(100)-oriented ZrPS surface (space group P4/nmm), 8.9 Å thick film; GGA-PBEsol; work function 4.17 eV